Simulation summary

adsorbate-free Rh(111), surface Rh atom (bonded to 9 Rh, and to S of the adsorbate; 0.1 Å above the adsorbate-free surface's top heavy atom; one of 2 alike) beside reacted BuSH (split into C4H9S (on Rh) and H (on Rh)), surface coverage 1.01 nm⁻²; RPBE ΔSCF on r²SCAN+rVV10 geometries (remark: its lab check passed, but had no case like this; other products may be lower); Rh 3d5/2 binding energy (referenced to the Fermi level, calibrated to one measured line): 307.02 eV; Rh 3d5/2 binding energy shift relative to the substrate peak: -0.20 eV